Calculated properties

Calculations on La on Zr's site in HfZrO4 [Cmmm] (in the growth that favours it most, with chemical potentials relative to the elements of -8.08 eV for La and -9.04 eV for Zr) with r2SCAN with HSE06 band edges (remark: the host itself is unstable; the chemical potentials are unsure; not checked against measurements) yield a formation energy in the +1 charge state with the Fermi level at the valence band maximum of 2.65 eV.
Calculations on indium arsenide [No. 216] (under uniaxial tension along [221], all other stress components relaxed) with r²SCAN yield an ε_trans (⊥ load, ⊥ [1-10]) at ε_axial = +15% of -6.9 %, an ε_trans (⊥ load, ⊥ [1-10]) at ε_axial = +17.5% of -8.4 %, an ε_trans (⊥ load, ⊥ [1-10]) at ε_axial = +20% of -9.9 %, an ε_trans (⊥ load, ⊥ [1-10]) at ε_axial = +22.5% of -11.5 % and an ε_trans (⊥ load, ⊥ [1-10]) at ε_axial = +25% of -11.0 %.
Calculations on gaseous Pt(CH3N(CH3)NH)F5 with ωB97X-D3(BJ) yield a magnitude of the dipole moment of 16.56 D.
Calculations on (Ba, Hf) co-substituted perovskite SrTiO3 (1 Ba on Sr sites and 1 Hf on Ti sites per 8 formula units) (one quasi-random cell, stress-free, space group R3, pseudocubic axes a ≤ b ≤ c) with PBEsol (remark: not checked against measurements) yield an a-axis length of 3.932 Å, a cell length b of 3.932 Å, a length of lattice vector c of 3.932 Å, a volume per formula unit of 60.78 Å3 and a mean octahedron–anion–octahedron bond angle of 168.3 deg.
Calculations on a Zn atom (bonded to 4 O at 1.97 to 2.11 Å) in amorphous In-Ga-Zn oxide (In:Ga:Zn = 1:4:1) (defect-free, quenched sample 8) with HSE06 on r2SCAN geometries (remark: such values missed their lab check; a learned potential made the glass) yield a ⁶⁷Zn quadrupolar coupling constant C_Q of -22.3 MHz.
Calculations on an O atom (bonded to 3 In and 1 Ga; 3.30 Å from the defect) at an O vacancy (charge 0; the missing O was bonded to 1 Ga and 3 Zn; nearest metals Zn at 1.6 Å, Ga at 1.7 Å, Zn at 2.3 Å, Zn at 2.5 Å and In at 3.2 Å) in amorphous In-Ga-Zn oxide (In:Ga:Zn = 3:2:1) with LAK on r2SCAN geometries (remark: such values missed their lab check; a learned potential made the glass) yield a ¹⁷O quadrupolar coupling constant C_Q of 2.37 MHz.
Calculations on the scandium-boron pair (Sc_Al–B_Al) in wurtzite aluminum nitride (charge +1, Cs symmetry, local vibrational mode: the highest of 2, mainly a stretch of N-B) with r²SCAN yield a KE(defect B)/KE(mode) of 0.62, a normalized kinetic energy distribution (KED) weight in the mode for a neighboring N atom 1.48 Å away from the defect's B of 0.27, a fraction of the mode's kinetic energy on an N atom 1.53 Å from the defect's B (larger fraction of 2 such atoms) of 0.02, a KE(N)/KE(mode) for N at 1.53 Å from defect B (lower ratio of 2 such atoms) of 0.02 and an angle between the c axis and the displacement of the defect B atom of 14 deg.
With PBEsol at r2SCAN's lattice, we obtain for the vacancy-nitrogen pair (V_O–N_O) in cuprite cuprous oxide (charge state 0, Cs symmetry, close to C2v) a mean separation of the defect's nitrogen atom from 4 neighbouring copper atoms of 1.804 Å.
Calculations on a vacuum-separated ZrO2 (010) slab containing 6 cation planes and constructed from the non-centrosymmetric orthorhombic structure (space group Pca2_1) (c is the polar axis, 2×1 cell, bare, 1 La substituting Zr plus 1 interstitial H atom(s) per 54 Å² cell, in the outermost cation layer) with r2SCAN+rVV10 (remark: not checked against measurements) yield an ECN_av(La) of 5.0, a mean lanthanum bond length ⟨d⟩ of 2.386 Å, an average Bader charge on the lanthanum atoms of 2.18 e, a closest La···H contact distance of 3.23 Å and an average change in the vectors between bonded atoms far from any dopant of 0.01 Å.
Calculations on Cl adsorbed on W(100) (Cl at its most stable site, 1.2 atoms/nm²) with rev-vdW-DF2 yield a vertical position of Cl above the clean surface's outermost atoms of 2.12 Å, a Cl–W nearest-neighbour distance of 2.49 Å and a Bader charge on Cl of -0.60 e.
With r2SCAN+rVV10, we obtain for a free-standing TiO2(110) thin film (rutile, P42/mnm, 6 cation layers) (2×1 cell, bare, 1 Hf_Ti per 38 Å² cell, dopants in the outermost cation layer) (remark: not checked against measurements) a mean doping-induced bond-vector change in cation layer 1 from the dopant-side face of 0.07 Å, a mean doping-induced bond-vector change in cation layer 2 from the dopant-side face of 0.01 Å, a mean doping-induced bond-vector change in cation layer 3 from the dopant-side face of 0.00 Å, a mean doping-induced bond-vector change in cation layer 4 from the dopant-side face of 0.00 Å, a mean doping-induced bond-vector change in cation layer 5 from the dopant-side face of 0.00 Å and a mean doping-induced bond-vector change in cation layer 6 from the dopant-side face of 0.00 Å.
With r2SCAN-D4/SMD//B3LYP-D4 with no outer waters, we obtain for the aqueous half-reaction [VO3F]²⁻ + H2O + H⁺ + e⁻ ⇌ [VOF(OH)3]²⁻ (remark: the same calculation in ωB97M-V/SMD missed its lab check; the method's mean absolute error on like measurements is 0.26 V) a standard redox potential (vs. SHE) of -0.17 V.
Calculations on a surface Ti atom (bonded to H and 9 Ti, and to C and Si of the adsorbate; 0.3 Å below the adsorbate-free surface's top heavy atom; one of 2 alike) beside reacted SiMe3Cl (split into C3H7Si (on Ti), 2 × H (on Ti) and Cl (on Ti)) on Ti(0001) (clean surface) (θ = 0.84 nm⁻²) with r2SCAN+rVV10 (remark: other products may be lower) yield a titanium–hydrogen bond length of 1.99 Å, a minimum Ti–Ti bond length of 2.67 Å, a longest Ti–Ti bond of 2.99 Å, a r(Ti_surf–C_ads) of 2.24 Å and a r(Ti_surf–Si_ads) of 2.62 Å.
With r²SCAN, we obtain for indium hopping between interstitial positions in cubic scandium oxide (path: the lowest for long-range travel, charge +3) (remark: a rival form or path lies close; not checked against measurements) a lowest principal value of the elastic dipole difference, saddle point minus orientation-averaged ground state (positive = expansive) of 5.6 eV, a second-largest eigenvalue of the migration dipole tensor P_sad − ⟨Pgs⟩, ground state averaged over its orientations, positive sign for dilation of 8.6 eV and a maximum eigenvalue of the elastic dipole difference P_saddle − ⟨Pgs⟩, with ⟨ ⟩ the average over orientations (positive = expansive) of 11.5 eV.
With r2SCAN+rVV10, we obtain for the reaction Si-O + H2S → Si-SH + H-O of one molecule with one Si-O bond in amorphous SiOC (9 at.% C, no H, modeled as Si42C10O64) (single reaction site chosen for low ETS and low E_product, 1.67 Å bond, first shell of attacked Si: 4 O, of leaving O: 2 Si, θ(Si–O–Si) = 133°) (remark: barely checked against measurements; the glass is a bond-switching model; probably about 0.2 eV too low, to judge by coupled cluster on molecules) a reaction barrier measured from the free molecule and the empty glass of 0.54 eV and an activation energy relative to the molecule's lowest-energy state next to the bond of 1.01 eV.
Calculations on gaseous Ge(NH2)(dmamp) (name: amido(1-dimethylamino-2-methyl-2-propoxo)germanium) with PBE0-D3(BJ)//ωB97X-D3(BJ) (remark: not checked against measurements) yield a VIE of 7.40 eV and an adiabatic ionization energy of 6.92 eV.
With PBEsol, we obtain for the band of the O-H stretch of weakly hydrogen-bonded OH bonded to two Al (the higher in wavenumber of 2 such; one mode per cell) at the reacting site before the step O-SiMe3* + ZnEt2 → O-ZnEt* + SiMe3Et (earlier: SiMe3(NMe2) binds at O-H and loses NMe2 as HNMe2) on hydroxylated α-Al2O3(0001), with 15.3 bridging OH per nm² (1.4 nm² cell) (remark: not checked against measurements; rough, from few k-points) a sum of the two in-plane components of the infrared intensity per cell of 18 km/mol.
Calculations on sphalerite-type Al0.75Sc0.25N with Ca and Hf occupying 4.17% and 4.17% of the cation sublattice, respectively (unstressed, disorder represented by a single Al32Sc12Hf2Ca2N48 quasirandom cell) with r2SCAN+rVV10 (remark: not checked against measurements) yield a cell length a of 4.548 Å.
With r²SCAN, we obtain for the hydrogen-silicon pair (H_i–Si_La) in A-lanthanum oxide (charge +2, C1 but nearly Cs symmetry, atom: the defect's H, with 1 O and 3 La as neighbours) (remark: may depend on the cell's size and k-points) a highest single-atom vibrational wavenumber with all other atoms frozen of 3457 1/cm, a middle principal Einstein frequency of the atom with the rest of the lattice held fixed of 824 1/cm and an Einstein wavenumber along the softest principal axis (all other atoms fixed) of 644 1/cm.
With HISS, we obtain for a C dangling bond (backed by three Si) with added OH near the interface of Al2O3 on 4H-SiC(0001) (1.0 Å from the Al2O3/4H-SiC(000-1) C-face interface (interface 2), on the 4H-SiC side) (remark: one site in one model; shallow levels aren't counted; a lower structure may be missing; includes a wider rearrangement of the stack; involves a charge that breaks a bond of the interface's own; the carrier is trapped on other atoms nearby; its depth differs with its charge) an equilibrium charge state for EF = E_VBM of 4H-SiC of 0.00 e and a most stable charge state when EF lies at the CBM of 4H-SiC of -2 e.
With RPBE//r2SCAN+rVV10, we obtain for the reaction TiCl4 → TiCl3* + Cl* (dissociative adsorption) on uncovered Pt(111) surface (1.07 nm² supercell) (remark: not checked against measurements; its electronic state is in doubt) an E_ads of the unreacted molecule (negative = bound) of 0.37 eV and an energy of the product relative to the separated reactants of 0.47 eV.
Calculations on the boron-aluminum pair (B_Si–Al_Si) in 4H-silicon carbide (lowest-energy structure taken separately for each charge) with HSE06 (remark: the pair may not be bound; not checked against measurements) yield a lowest eigenvalue of the elastic dipole tensor in charge state -2, with the Fermi level at the VBM (positive for lattice expansion) of -6.4 eV, an intermediate principal value of the elastic dipole tensor (positive = expansive) for charge state -2, Fermi level at the VBM of -5.4 eV and a P1 in the -2 charge state for EF = Ev (elastic dipole principal values ordered P1 ≥ P2 ≥ P3, positive for dilatation of the crystal) of 2.1 eV.
Calculations on the etch reaction LaCl3(s) + 3 Hacnac(g) → La(acnac)3(g) + 3 HCl(g) (acnac = 4-iminopent-2-en-2-olate) of LaCl3 in its bulk form [P63/m] with RPBE//r2SCAN+rVV10 (remark: only r2SCAN+rVV10 has a lab check's verdict) yield an overall reaction energy per atom removed of 2.37 eV.
Calculations on SiH2I/NiSi2(111) (Si termination, CH2CHCH2 precoverage 5.2 nm⁻²) (supercell area of 1.15 nm²) with rev-vdW-DF2 (remark: this method missed its lab check on clean surfaces; the surface itself rearranges; the layer has a lower arrangement that the search missed; the search may have missed a lower arrangement of the layer) yield a formation energy (gas-phase references: SiH4, HI, H2) of -1.11 eV and a ΔE_ads relative to the clean surface (positive = weaker adsorption) of 0.46 eV.